## amorphous multicomponent oxide with In, Ga and Zn cations in a mole ratio of 1:4:1, O atom (neighbours Ga at 1.83 Å (which has 4 O), Ga at 1.84 Å (3 O), In at 2.15 Å (5 O); 2.96 Å from the defect) at an O vacancy holding one H (charge 0; as H on metal; the missing O was bonded to 1 In and 2 Ga; nearest metals Ga at 1.7 Å, Ga at 1.9 Å, In at 2.4 Å, Ga at 3.4 Å and Zn at 3.5 Å)
r²SCAN results
remark: not checked against measurements; a learned potential made the glass; it may ionize in a larger cell; this form is never the stable one in HSE06
isotropic component of the ¹⁷O hyperfine tensor: -68.0 MHz
¹⁷O hyperfine principal value (smallest in magnitude): -59.2 MHz
intermediate-magnitude principal value of the ¹⁷O hyperfine tensor: -59.9 MHz
largest-magnitude ¹⁷O A-tensor principal component: -84.8 MHz

## InGaZnO$_{4}$ (amorphous, quench rate = 270 K/ps), O atom (neighbours Ga at 1.89 Å (which has 3 O), In at 2.06 Å (4 O), In at 2.21 Å (6 O); 2.41 Å from the defect) at an O vacancy holding one H (charge 0; as H on metal; the missing O was bonded to 2 In and 1 Ga; nearest metals Ga at 1.9 Å, In at 2.3 Å, Zn at 2.7 Å, In at 2.7 Å and In at 3.6 Å)
HSE06 on r2SCAN geometries results
remark: not checked against measurements; a learned potential made the glass; it may ionize in a larger cell; this form is never the stable one in HSE06
isotropic component of the ¹⁷O hyperfine tensor: -81.0 MHz
¹⁷O hyperfine principal value (smallest in magnitude): -69.0 MHz
intermediate-magnitude principal value of the ¹⁷O hyperfine tensor: -70.0 MHz
largest-magnitude ¹⁷O A-tensor principal component: -104 MHz

## amorphous indium-zinc oxide (1:2 In:Zn), O atom (neighbours Zn at 1.91 Å (which has 4 O), Zn at 2.00 Å (4 O), In at 2.15 Å (5 O), In at 2.27 Å (4 O); 2.49 Å from the defect) at an O vacancy with one H 3.9 Å away (charge 0; as H on metal; the missing O was bonded to 1 In and 3 Zn; the metals nearest to the vacant site are In at 1.9 Å, Zn at 1.9 Å, In at 2.4 Å, In at 2.6 Å and Zn at 3.2 Å)
r²SCAN results
remark: not checked against measurements; a learned potential made the glass; it may ionize in a larger cell; this form is never the stable one in HSE06
isotropic component of the ¹⁷O hyperfine tensor: -63.3 MHz
¹⁷O hyperfine principal value (smallest in magnitude): -49.8 MHz
intermediate-magnitude principal value of the ¹⁷O hyperfine tensor: -50.1 MHz
largest-magnitude ¹⁷O A-tensor principal component: -90.1 MHz

## amorphous multicomponent oxide with In, Ga and Zn cations in a mole ratio of 1:2:1, O atom (neighbours Ga at 1.92 Å (which has 4 O), In at 2.14 Å (4 O), In at 2.17 Å (6 O); 1.97 Å from the defect) at an O vacancy with one H 3.7 Å away (charge 0; as H on metal; the missing O was bonded to 1 In and 2 Ga; the metals nearest to the vacant site are In at 1.7 Å, Ga at 1.8 Å, In at 2.7 Å, Ga at 2.8 Å and Ga at 3.2 Å)
HSE06 on r2SCAN geometries results
remark: not checked against measurements; a learned potential made the glass; it may ionize in a larger cell; this form is never the stable one in HSE06
isotropic component of the ¹⁷O hyperfine tensor: -71.0 MHz
¹⁷O hyperfine principal value (smallest in magnitude): -54.0 MHz
intermediate-magnitude principal value of the ¹⁷O hyperfine tensor: -55.0 MHz
largest-magnitude ¹⁷O A-tensor principal component: -103 MHz